DFT results

Q: What does r²SCAN+rVV10 give for a substrate-free HfO2 film 7 cation layers thick, cut parallel to the (210) plane of the antipolar Pbca crystal (indexed with a = 10.0 Å, b = 5.2 Å, c = 5.0 Å, no adsorbates) (remark: not checked against measurements)?
A: The mean bond length of O bound to 2 cations (at the face with the higher vacuum level) is 2.00 Å, the mean Bader charge of O bound to 2 cations (at the face with the higher vacuum level) is -1.27 e, the mean bond length of O bound to 3 cations (at the face with the higher vacuum level) is 2.15 Å and the mean Bader charge of O bound to 3 cations (at the face with the higher vacuum level) is -1.32 e.

Q: What does r²SCAN with HSE06 band edges give for S on O's site in anatase TiO2 (space group I41/amd) (remark: an unsure finite-size correction; the host's gap is unsure)?
A: The transition level above valence band (+6/0) is 2.28 eV and the transition level below conduction band (+6/0) is 1.35 eV.

Task: estimate the LAK on r²SCAN geometries result for an O atom (bonded to 1 Ga and 3 Zn; 3.26 Å from the defect) at interstitial H (charge +1; as a hydroxyl; nearest metals Zn at 2.5 Å, Zn at 2.7 Å, Zn at 2.8 Å, Ga at 2.8 Å and Ga at 3.1 Å) in amorphous Ga-Zn oxide (Ga:Zn = 1:2) (remark: such values missed their lab check; a learned potential made the glass; includes a lasting rearrangement of the glass).
Answer: quadrupole coupling C_Q of ¹⁷O -2.11 MHz

Q: What does harmonic transition-state theory on RPBE//rev-vdW-DF2 give for the dissociation step AlH(N(CH3)3)(ad) → AlH(ad) + N(CH3)3(ad) on the Ir(111) slab (remark: the barrier may be far too high, as the path may not begin at the reactant's lowest pose)?
A: The log10 of the backward rate constant in s⁻¹ (300 °C, per site at unit coverages) is 11.7.

Q: What does HSE06 on r²SCAN+rVV10 geometries give for vacancy-compensated layered hexagonal GaN (buckling fixed at zero, 6.25 cation% Mg, 2.08% of N sites vacant) (fully relaxed Ga45Mg3N47 supercell, one special quasi-random structure) (remark: not checked against measurements)?
A: The energy relative to the wurtzite phase is 424.9 meV per formula unit.

Task: estimate the ωB97M-V//ωB97X-D3(BJ) result for gaseous MoCp(allyl)(CO)2⁻ (rearranged, anion of: (allyl)dicarbonyl(cyclopentadienyl)molybdenum).
Answer: ground-state spin multiplicity 2

Q: What does hybrid DFT (HSE06) give for B2 ScRh (space group Pm-3m) (r2SCAN structure)?
A: The product ρλ of resistivity and mean free path (constant mean free path) is 20.6 ×10⁻¹⁶ Ω m².

Task: estimate the DD-r²SCAN result for a vacancy of O in wurtzite ZnO (space group P63mc) (net spin 1 μB at charge +1 and 0 μB at charge 0) (remark: one charge is never the lowest (negative U); such barriers missed their lab check, and real ones can be far lower).
Answer: Marcus capture barrier (electron capture at charge +1) 0.01 eV, classical capture barrier from the configuration-coordinate curves (hole capture at charge 0) 0.17 eV and Marcus capture barrier (hole capture at charge 0) 0.12 eV

Task: estimate the DFT (LDA) result for wurtzite-structure Al0.67Sc0.33N with 8.33% of its cation sites occupied by Ga ((0001) epitaxial film, biaxial strain of -1%, alloy modelled by one Al28Sc16Ga4N48 SQS, spatially uniform P reversal passing through hexagonal BN-like layers) (remark: not checked against measurements).
Answer: switching barrier 268.0 meV per formula unit and energy of the reversed state relative to the start, with the dopants left in place 1.8 meV per formula unit

Task: estimate the r²SCAN-D4//ωB97X-D3(BJ) result for the gas-phase dissociative electron attachment e⁻ + CoCl2(NHMe2) → CoCl(NHMe2) + Cl⁻ (remark: not checked against measurements).
Answer: thermochemical threshold energy at 0 K 0.20 eV

Task: estimate the HSE06 on r²SCAN geometries result for an In atom (neighbours O at 2.07, 2.12, 2.19, 2.23 and 2.35 Å; H at 1.91 Å; nearest metal Zn at 2.96 Å; 1.91 Å from the defect) at interstitial H (charge 0; as H on metal; nearest metals Zn at 1.7 Å, In at 1.9 Å, Ga at 2.8 Å, Zn at 2.8 Å and In at 2.9 Å) in InGaZnO4 with an amorphous structure (remark: a learned potential made the glass; the structure isn't a minimum in HSE06; this form is never the stable one in HSE06).
Answer: net s spin on the atom (in its PAW sphere) -0.004 electrons, net p spin on the atom (in its PAW sphere) 0.005 electrons and net d spin on the atom (in its PAW sphere) 0.026 electrons

Task: estimate the PW6B95-D3(BJ)//ωB97X-D3(BJ) result for the gas-phase reaction Si(CH3)3(OCH3) + Si(OH)3(Si(OH)3) → Si(CH3)3(Si(OH)3) + Si(OH)3(OCH3) (second reactant: a molecular model of an oxygen vacancy, which is an Si-Si bond; surface modeled: silica) (remark: not checked against measurements).
Answer: activation enthalpy at 298 K (from separated reactants, singlet path) 124.7 kJ/mol

Q: What does RPBE on r²SCAN geometries give for Au migration by the vacancy mechanism in HfN (space group Fm-3m) (on N's site, paired with a vacancy of N) (remark: the same calculation in r2SCAN missed its lab check)?
A: The activation energy of diffusion at a fixed vacancy concentration is 3.09 eV.

Task: estimate the hybrid DFT (HSE06) result for an O vacancy holding one H (charge 0; as H on metal; the missing O was bonded to 2 In and 1 Ga; nearest metals Ga at 1.6 Å, In at 1.8 Å, In at 3.2 Å, Ga at 3.2 Å and Zn at 3.5 Å) in a-In–Ga–Zn–O with cation ratio In:Ga:Zn = 2:1:2 (remark: not checked against measurements; a learned potential made the glass).
Answer: energy relative to the mean of the two neighbouring charge states (positive if this form is never stable) 1.29 eV

Q: What does r²SCAN+rVV10 give for a gain peak (mostly the antisymmetric C-H stretch of CH3 bonded to N) in the infrared difference spectrum (after less before, reacting groups only, field normal to the surface, 20 cm-1 line width) of the step Si-H* + Hf(NEtMe)4 → Si-Hf(NEtMe)3* + HNEtMe on fully H-covered Si(111) surface (one terminal H per first-layer Si) (in-plane cell area of 1.2 nm²) (remark: not checked against measurements; this method's intensities are noisy on Si and Ge, and weak ones by twofold or more; the product may have lower forms)?
A: The infrared intensity gained (per cell, as that of one line of the same height) is 40 km/mol.

Q: What does RPBE//rev-vdW-DF2 give for the reaction Ti(N(CH3)2)3Cp(g) + 1/2 [AlI3]2(g) + 7/2 H2(g) → TiAl(s) + CpH(g) + 3 HN(CH3)2(g) + 3 HI(g) (remark: this method missed its lab check, putting depositions too far uphill)?
A: The electronic reaction energy is 3.44 eV, the reaction free energy with each gas at 1 bar (200 °C) is 1.89 eV, the reaction free energy with each gas at 1 bar (300 °C) is 1.52 eV and the reaction free energy with each gas at 1 bar (400 °C) is 1.18 eV.

Task: estimate the ωB97M-V//ωB97X-D3(BJ) result for F-atom loss on electron ionization of gaseous C2F5I (products: CF3CFI⁺ + F + 2 e⁻) (parent molecule: pentafluoroiodoethane).
Answer: thermochemical threshold energy at 0 K 13.47 eV

Task: estimate the r²SCAN+rVV10 result for the rutile modification of TiO2 ((111) film coherently strained to IrO2, space group C2/m) (remark: not checked against measurements; its symmetry isn't settled).
Answer: share of O in the valence band edge 0.98 and share of Ti in the conduction band edge 0.96

Q: What does r²SCAN on r²SCAN+rVV10 geometries give for the reaction B-N + HF → B-F + H-N of one molecule with one B-N bond in Si28B24N54C8H10 model of amorphous SiBCN with 8 at.% hydrogen (at one 1.45 Å bond picked for a low transition state and for a low product, with the attacked B bonded to 3 N, and the leaving N to 1 H and 2 B at angles of 104° and 118° to the bond) (remark: the same calculation in r2SCAN+rVV10 missed its lab check on reaction energies; the glass is a bond-switching model; this glass's gap and easiest reactions may be those of defects; the attacked bond doesn't fully break)?
A: The reaction energy (from the free gas and the empty glass, negative if favourable) is -2.56 eV.

Q: What does PBEsol + Boltzmann transport with a constant mean free path give for CaRhSn2 (space group Cmcm) (r2SCAN structure, axes a < c < b) (remark: not checked against measurements)?
A: The transverse orbital magnetoresistance Δρ/ρ (averaged over three axes, with field times mean free path at 100 T nm) is 2.1 %, the transverse orbital magnetoresistance Δρ/ρ (averaged over three axes, with field times mean free path at 1000 T nm) is 43 %, the longitudinal orbital magnetoresistance Δρ/ρ (averaged over three axes, with field times mean free path at 100 T nm) is 0.69 % and the longitudinal orbital magnetoresistance Δρ/ρ (averaged over three axes, with field times mean free path at 1000 T nm) is 12 %.

Task: estimate the DFT (r2SCAN) result for an O atom (bonded to 1 In, 1 Ga and 2 Zn at 1.86 to 2.21 Å) in amorphous In-Ga-Zn oxide (In:Ga:Zn = 3:1:2) (defect-free, quenched sample 2) (remark: such values missed their lab check; a learned potential made the glass).
Answer: quadrupole coupling C_Q of ¹⁷O -3.10 MHz and field-gradient asymmetry η 0.80

Task: estimate the DFT (r2SCAN) result for the (11-26) twin boundary in WC-type MoP (remark: not checked against measurements).
Answer: work of separation to the crystal's plain, relaxed faces 3.45 J/m² and work of cleaving the perfect crystal on the boundary's planes 5.42 J/m²

Task: estimate the ωB97M-V//ωB97X-D3(BJ) result for the gas-phase dissociative ionization e⁻ + GaMe2(OtBu) → GaMe2 + OtBu⁺ (rearranged) + 2 e⁻ (remark: not checked against measurements).
Answer: thermochemical threshold energy at 0 K 9.93 eV

Task: estimate the B2GP-PLYP-D3(BJ)//ωB97X-D3(BJ) result for gaseous Ta(OMe)3 (name: trimethoxotantalum) (remark: not checked against measurements).
Answer: vertical ionization energy 5.75 eV and adiabatic ionization energy 5.66 eV

Task: estimate the LDA on r²SCAN+rVV10 geometries result for a freestanding ZrO2 membrane with (101) faces and 8 cation layers, derived from the polar oIII polymorph (Pca2_1) (top and bottom surfaces each with 2 adsorbed H2O per 37 Å² cell, polar direction c) (remark: not checked against measurements).
Answer: energy of the crystal that it was cut from relative to the bulk monoclinic (P21/c) phase 40.1 meV per cation

Task: estimate the DFT (r2SCAN) result for Cu diffusing interstitially in W2C (tungsten carbide) (space group P-31m).
Answer: Bader charge of Cu (in the lowest state) -0.28 e, magnetic moment of Cu (in the lowest state) 0.0 μB, relaxation volume (in the lowest state) 10.0 Å³, shortest Cu-C distance (in the lowest state) 2.22 Å and shortest Cu-W distance (in the lowest state) 2.42 Å

Task: estimate the PBEsol ΔSCF on r²SCAN+rVV10 geometries result for a Cl atom (bonded to Si of the surface) of reacted SiMeCl3 (split into CH3Cl2Si (on Ni and Si) and Cl (on Si)) on bare NiSi(010), in the setting Pnma, whose b is the shortest axis (coverage 0.89 per nm²) (remark: not checked against measurements; the thin slab distorts; the surface is metastable, as it has a lower form; other products may be lower).
Answer: core-level Cl 2p3/2 binding-energy shift (relative to Cl bonded to Si in gaseous SiMeCl3, after adding the adsorbate-free surface's work function) -2.78 eV

Q: What does DFT (r2SCAN) give for Si(ads) on the CuAl2-type Hf2Si(101) surface (Hf/Si termination) (bulk-terminated, minimum-surface-energy termination) (remark: not checked against measurements; may include the magnetism of the slab's underside; this ideal face wouldn't be stable in equilibrium)?
A: The effective formation energy (against the bulk, stoichiometric crystal at 300 °C) is -1.06 eV.

Q: What does ωB97X-D3(BJ) give for the transition state of the gas-phase reaction CoCp2 + SiH(NH2)3 → CoHCp + Si(NH2)3(cyclo[CHCHCHCHCH]) (quartet path; second reactant: a molecular model of a hydride on nitride; surface modeled: silicon nitride) (remark: another of the model's groups binds in the highest saddle, which may lie too low)?
A: The net spin population on the first reactant's atoms is 2.86.

Task: estimate the r²SCAN-D4//ωB97X-D3(BJ) result for the gas-phase ion-pair dissociation e⁻ + AsF4 → AsF3⁺ + F⁻ + e⁻ (remark: not checked against measurements).
Answer: thermochemical threshold energy at 0 K 10.54 eV

Task: estimate the PBEsol ΔSCF on r²SCAN+rVV10 geometries result for an I atom (bonded to Ti, and to Ni of the surface; one of 2 alike) of intact adsorbed TiI4 on clean NiAl(110) slab (adsorbed at a surface density of 1.08 × 10¹⁴ per cm²) (remark: not checked against measurements; at best metastable, as a reacted form is lower).
Answer: core-level I 3d5/2 binding-energy shift (relative to I bonded to Ti in gaseous titanium tetraiodide, after adding the adsorbate-free surface's work function) -1.66 eV

Q: What does DFT-PBEsol give for polar o-HfO2 with 18.8% of the cations replaced by Ti (zero external stress, one Hf26Ti6O64 SQS supercell, one domain, index 1 for the long axis and 3 for the polar axis, pointing along P relative to fluorite) (remark: not checked against measurements; functionals disagree widely)?
A: The piezoelectric constant d33,f of a clamped film (along c) is -5.28 pm/V.